Compound & Symmetry & System & Theory & Remark & Result \\
\hline
Zr$_5$Pb$_3$O & P6$_3$/mcm & - & HSE03 & - & density of states within about 0.4 eV of the Fermi energy 0.469 states/eV per atom \\
Fe$_6$Co & R$\bar{3}$m & - & DFT-PBEsol & - & V/N 11.0 Å³ per atom \\
WPtNi$_2$ & I$\bar{4}$m2 & neutral Ni antisite on the Pt site, 36-atom simulation cell & DFT-r2SCAN & - & density of states within about 0.4 eV of the Fermi energy 0.637 states/eV per atom \\
LaIr & P6$_3$/mmc & (10$\bar{1}$0) slab, 3.8 Å slab & DFT-r2SCAN & - & surface energy γ 1.12 J/m² \\
SrTiVO$_5$ & C2/c & substitutional La impurity at the Sr site, on 1 of 4 sublattice sites & DFT-r2SCAN & - & substitution energy -1.03 eV \\
YNi$_{11}$Si & C2/m & neutral Si antisite on the Ni site (next to 12 Ni, 1 Si and 1 Y), 26-atom simulation cell & DFT-PBEsol & doubtful & total spin moment m$_s$ of the cell 0.000 Bohr magnetons \\
Mg$_3$PtGa$_3$Ge$_2$ & P$\bar{6}$2m & (10$\bar{1}$0) slab, 11.7 Å slab & BEEF-vdW & - & electron work function 3.95 eV \\
Fr$_3$Sb & I4/mmm & - & DFT-HSE06 & - & lattice constant a 9.470 Å; theoretical density 6.185 g/cm^3; mean NN distance 4.101 Å; mean Sb–neighbor distance (8 nearest neighbors) 4.101 Å \\
InAl$_2$As$_3$ & P3m1 & neutral vacant Al site (site 4 of 4), 36-atom supercell, referenced to the pure elements & DFT-r2SCAN & doubtful & formation energy 3.57 eV \\
Ba$_2$Zn$_2$SiSn & P$\bar{6}$m2 & - & DFT-HSE06 & - & density of states within about 0.2 eV of the Fermi energy 0.192 states/eV per atom \\
Hf2GeSb & R3m & Pb substituting for Sb, 1 in 13 & DFT-PBEsol & - & density of states within about 0.4 eV of the Fermi energy 0.546 states/eV per atom \\
Ga6PAs4Sb & Pmm2 & neutral Sb-on-Ga antisite (site 3 of 6), 24-atom cell, from the pure elements & TPSS & doubtful: it includes the strain energy of another functional's geometry & formation energy 2.38 eV \\
TiTa2Nb2 & C2/m & (100) surface, 13.4 Å film & DFT (LDA) & doubtful: it includes the strain energy of another functional's geometry & surface energy γ 3.09 J/m² \\
Tl$_2$SnTe$_5$ & Fmmm & substitutional Sb impurity at the Te site (4-fold site), on 1 of 20 sublattice sites & DFT-r2SCAN & - & substitution energy 0.26 eV \\
B$_2$PSb & R3m & neutral F in an interstitial position, 32-atom simulation cell & DFT-PBEsol & doubtful: the moment doesn't fit the electron count, so bands are partly filled on this k-mesh & calculated energy gap between occupied and unoccupied states 0.000 eV \\
FePdNi$_2$N & P4/mmm & - & DFT-PBEsol & - & lattice constant a 3.757 Å; cell length c 3.782 Å \\